When Ba2Cu2HfSe5 [C2/m] is calculated with a search for surface states (r2SCAN) (remark: may differ on a face or cut of like energy), the theoretical intrusion of empty surface bands into the bulk gap is 0.00 eV, the theoretical extent of occupied surface states into the band gap is 0.00 eV and the theoretical part of the energy gap E_g taken up by surface states is 0.00 eV.